Simulation summary

With r2SCAN ΔSCF, we obtain for an In atom (neighbours O at 2.08, 2.13, 2.18, 2.19, 2.25 and 2.31 Å; nearest metal Zn at 3.04 Å) in a-In-Zn-O (cation ratio In:Zn = 1:2) (defect-free, quenched sample 6) (remark: not checked against measurements; a learned potential made the glass) a ΔE_B(In 3d) with respect to the pristine-film In average of -0.29 eV.
Calculations on In incorporated on the Hf sublattice complexed with Zr incorporated on the Hf sublattice (InHf–ZrHf) in m-HfO2 (charge -1, atom: In with 7 O at 2.10 to 2.39 Å, part of the defect) with PBEsol ΔSCF on r2SCAN geometries (remark: such values missed their lab check, which had only other elements) yield an In 3d core-level shift with respect to In_Hf in the -1 charge state of 0.01 eV.
Calculations on an In atom (neighbours O at 2.12, 2.15, 2.18, 2.21 and 2.22 Å; H at 1.80 Å; nearest metal In at 3.00 Å; 1.8 Å from the defect) at an O vacancy with one H 4.0 Å away (charge -1; as H on metal; the missing O was bonded to 4 In; the metals nearest to the vacant site are In at 1.7 Å, In at 1.9 Å, In at 2.0 Å, Zn at 3.7 Å and Ga at 3.8 Å) in amorphous In-Ga-Zn-O (In:Ga:Zn = 4:1:1) with LAK ΔSCF on r2SCAN geometries (remark: not checked against measurements; a learned potential made the glass; metals trap two of the electrons, and in HSE06 such forms are almost never as stable as charge +1; without the cell's charged background, about 0.2 eV higher per unit of positive charge) yield a ΔE_B(In 3d) with respect to the pristine-film In average of -0.20 eV.
Calculations on an In atom (with a share of the trapped electrons; neighbours O at 2.07, 2.16, 2.23 and 2.24 Å; nearest metal In at 2.91 Å; 1.88 Å from the defect) at an O vacancy with one H 2.5 Å away (charge -1; as H on metal; the missing O was bonded to 4 In; the metals nearest to the vacant site are In at 1.6 Å, In at 1.9 Å, In at 2.4 Å, In at 2.6 Å and Zn at 3.6 Å) in a-In-Zn-O (cation ratio In:Zn = 2:1) with HSE06 ΔSCF on r2SCAN geometries (remark: not checked against measurements; a learned potential made the glass; it may ionize in a larger cell; metals trap two of the electrons, and in HSE06 such forms are almost never as stable as charge +1; without the cell's charged background, about 0.2 eV higher per unit of positive charge) yield a ΔE_B(In 3d) with respect to the pristine-film In average of -0.38 eV.
With r2SCAN ΔSCF, we obtain for an In atom (with a share of the trapped electrons; neighbours O at 2.17, 2.19, 2.29 and 2.32 Å; nearest metal Zn at 2.57 Å; 4.3 Å from the defect) at interstitial H (charge -1; as a hydroxyl; nearest metals Zn at 2.3 Å, Ga at 2.3 Å, In at 2.5 Å, Ga at 2.8 Å and Ga at 3.0 Å) in amorphous In-Ga-Zn-O (In:Ga:Zn = 1:4:1) (remark: not checked against measurements; a learned potential made the glass; metals trap two of the electrons, and in HSE06 such forms are almost never as stable as charge +1; without the cell's charged background, about 0.2 eV higher per unit of positive charge) a ΔE_B(In 3d) with respect to the pristine-film In average of -0.53 eV.
Calculations on an In atom (with a share of the trapped electrons; neighbours O at 2.09, 2.14, 2.16 and 2.33 Å; nearest metal In at 2.95 Å; 2.38 Å from the defect) at an O vacancy holding one H (charge -1; as H on metal; the missing O was bonded to 3 In; nearest metals In at 1.8 Å, In at 2.1 Å, In at 2.4 Å, In at 3.4 Å and In at 3.6 Å) in amorphous In-Zn oxide (In:Zn = 5:1) with r2SCAN ΔSCF (remark: not checked against measurements; a learned potential made the glass; it may ionize in a larger cell; metals trap two of the electrons, and in HSE06 such forms are almost never as stable as charge +1; without the cell's charged background, about 0.2 eV higher per unit of positive charge) yield a ΔE_B(In 3d) with respect to the pristine-film In average of -0.03 eV.
With HSE06 ΔSCF on r2SCAN geometries, we obtain for an In atom (with a share of the trapped electrons; neighbours O at 2.16, 2.17, 2.22, 2.26 and 2.30 Å; nearest metal In at 3.03 Å; 1.9 Å from the defect) at an O vacancy with one H 2.4 Å away (charge -1; as H on metal; the missing O was bonded to 3 In and 1 Ga; the metals nearest to the vacant site are Ga at 1.4 Å, In at 1.9 Å, In at 2.1 Å, In at 2.5 Å and Ga at 3.4 Å) in InGaZnO4 in the amorphous phase (remark: not checked against measurements; a learned potential made the glass; it may ionize in a larger cell; metals trap two of the electrons, and in HSE06 such forms are almost never as stable as charge +1; without the cell's charged background, about 0.2 eV higher per unit of positive charge) a ΔE_B(In 3d) with respect to the pristine-film In average of -0.38 eV.
Calculations on an In atom (with a share of the trapped electrons; neighbours O at 2.10, 2.12, 2.15 and 2.24 Å; nearest metal Ga at 2.62 Å; 5.06 Å from the defect) at interstitial H (charge -1; as a hydroxyl; nearest metals In at 2.5 Å, Ga at 2.6 Å, Ga at 2.6 Å, In at 3.0 Å and Ga at 3.2 Å) in a-In-Ga-O (cation ratio In:Ga = 1:5) with LAK ΔSCF on r2SCAN geometries (remark: not checked against measurements; a learned potential made the glass; metals trap two of the electrons, and in HSE06 such forms are almost never as stable as charge +1; without the cell's charged background, about 0.2 eV higher per unit of positive charge) yield a ΔE_B(In 3d) with respect to the pristine-film In average of -0.68 eV.
Calculations on an In atom (with a share of the trapped electrons; neighbours O at 2.12, 2.14 and 2.16 Å; nearest metal Zn at 2.54 Å; 2.86 Å from the defect) at interstitial H (charge -1; as a hydroxyl; nearest metals Zn at 2.3 Å, In at 2.6 Å, Ga at 2.8 Å, In at 2.9 Å and Zn at 3.0 Å) in amorphous In-Ga-Zn-O (In:Ga:Zn = 5:1:3) with r2SCAN ΔSCF (remark: not checked against measurements; a learned potential made the glass; it may ionize in a larger cell; metals trap two of the electrons, and in HSE06 such forms are almost never as stable as charge +1; without the cell's charged background, about 0.2 eV higher per unit of positive charge) yield a ΔE_B(In 3d) with respect to the pristine-film In average of -0.49 eV.
With LAK ΔSCF on r2SCAN geometries, we obtain for an In atom (with a share of the trapped electrons; neighbours O at 2.10, 2.14 and 2.22 Å; nearest metal In at 2.98 Å; 3.08 Å from the defect) at interstitial H (charge -1; as a hydroxyl; nearest metals In at 2.6 Å, In at 2.6 Å, In at 2.6 Å, Ga at 2.7 Å and Zn at 2.9 Å) in amorphous In-Ga-Zn-O (In:Ga:Zn = 5:1:6) (remark: not checked against measurements; a learned potential made the glass; it may ionize in a larger cell; metals trap two of the electrons, and in HSE06 such forms are almost never as stable as charge +1; includes a lasting rearrangement of the glass; without the cell's charged background, about 0.2 eV higher per unit of positive charge) a ΔE_B(In 3d) with respect to the pristine-film In average of -0.68 eV.
Calculations on an In atom (neighbours O at 2.02, 2.13, 2.14, 2.16, 2.19 and 2.50 Å; nearest metal Ga at 3.13 Å) in a-In-Ga-O (cation ratio In:Ga = 1:2) (defect-free, quenched sample 7) with HSE06 ΔSCF on r2SCAN geometries (remark: not checked against measurements; a learned potential made the glass) yield a ΔE_B(In 3d) with respect to the pristine-film In average of -0.39 eV.
With LAK ΔSCF on r2SCAN geometries, we obtain for an In atom (with a share of the trapped electrons; neighbours O at 2.06, 2.11 and 2.13 Å; nearest metal Ga at 2.64 Å; 5.34 Å from the defect) at interstitial H (charge -1; as a hydroxyl; nearest metals In at 2.5 Å, In at 2.7 Å, In at 2.7 Å, In at 2.7 Å and In at 2.8 Å) in a-In-Ga-O (cation ratio In:Ga = 2:1) (remark: not checked against measurements; a learned potential made the glass; metals trap two of the electrons, and in HSE06 such forms are almost never as stable as charge +1; includes a lasting rearrangement of the glass; without the cell's charged background, about 0.2 eV higher per unit of positive charge) a ΔE_B(In 3d) with respect to the pristine-film In average of -0.02 eV.
Calculations on an In atom (neighbours O at 2.10, 2.21, 2.23, 2.35 and 2.40 Å; H at 1.81 Å; nearest metal Zn at 2.95 Å; 1.81 Å from the defect) at an O vacancy with one H 2.2 Å away (charge -1; as H on metal; the missing O was bonded to 2 In and 1 Zn; the metals nearest to the vacant site are In at 1.6 Å, Zn at 1.7 Å, In at 2.4 Å, Ga at 3.3 Å and In at 3.5 Å) in amorphous In-Ga-Zn-O (In:Ga:Zn = 3:1:1) with r2SCAN ΔSCF (remark: not checked against measurements; a learned potential made the glass; it may ionize in a larger cell; metals trap two of the electrons, and in HSE06 such forms are almost never as stable as charge +1; without the cell's charged background, about 0.2 eV higher per unit of positive charge) yield a ΔE_B(In 3d) with respect to the pristine-film In average of -0.14 eV.
Calculations on an In atom (with a share of the trapped electrons; neighbours O at 2.07, 2.26, 2.37 and 2.56 Å; nearest metal In at 2.82 Å; 3.34 Å from the defect) at interstitial H (charge -1; as a hydroxyl; nearest metals In at 2.6 Å, Ga at 2.7 Å, In at 2.8 Å, Ga at 2.8 Å and In at 2.8 Å) in amorphous In-Ga-Zn-O (In:Ga:Zn = 2:2:1) with HSE06 ΔSCF on r2SCAN geometries (remark: not checked against measurements; a learned potential made the glass; metals trap two of the electrons, and in HSE06 such forms are almost never as stable as charge +1; includes a lasting rearrangement of the glass; without the cell's charged background, about 0.2 eV higher per unit of positive charge) yield a ΔE_B(In 3d) with respect to the pristine-film In average of -0.52 eV.
Calculations on an In atom (neighbours O at 2.07, 2.13, 2.18, 2.21, 2.26 and 2.31 Å; nearest metal In at 2.96 Å; 2.97 Å from the defect) at interstitial H (charge +1; as a hydroxyl; nearest metals In at 2.6 Å, In at 2.7 Å, In at 2.7 Å, Ga at 2.8 Å and In at 3.0 Å) in amorphous In-Ga-Zn oxide (In:Ga:Zn = 3:2:1) with HSE06 ΔSCF on r2SCAN geometries (remark: not checked against measurements; a learned potential made the glass; without the cell's charged background, about 0.2 eV higher per unit of positive charge) yield a ΔE_B(In 3d) with respect to the pristine-film In average of 0.04 eV.
With PBEsol ΔSCF on HSE06 geometries, we obtain for an In atom (bonded to 5 O at 2.06 to 2.31 Å and 1 F at 2.27 Å; bonded to the added F; 6.6 Å into the amorphous In3GaZn2O8 from the other interface) at an O vacancy with added 2 F (charge 0; 6.6 Å into the amorphous In3GaZn2O8 from the interface) in a stack of a-Al2O3-coated a-In3GaZn2O8 (remark: atoms' shifts narrowly missed their lab check; one small model of the interface; includes a wider rearrangement of the stack) a ΔBE(In 3d) vs. the interior mean of defect-free amorphous In3GaZn2O8 of 0.05 eV, an initial-state contribution to the In 3d core-level shift relative to the mean line position inside defect-free amorphous In3GaZn2O8 of -0.01 eV and an In 3d CLS, screening part (ref. mean line inside defect-free a-In3GaZn2O8) of 0.06 eV.